When the (010) surface of Sr2AgAl (P21/m) (11.6 Å film) is calculated with LDA, the DOS within ~0.2 eV of EF is 0.766 states/eV per atom.
We ran PET-OMAD-S (machine-learned potential) on NbW2Mo4 (I4mm) and found that its formation energy per atom is -0.03 eV per atom.
We ran HSE on Sc2SiS (Cmcm) and found that its DOS within ~0.4 eV of EF is 0.389 states/eV per atom.
We ran r²SCAN on a Pt2GdGe2(100) slab (P4/nmm) (8.5 Å film) and found that its DOS within ~0.2 eV of EF is 0.353 states/eV per atom, its degree of spin polarisation around EF is 7.60 % and its maximum local spin moment is 7.096 μ_B.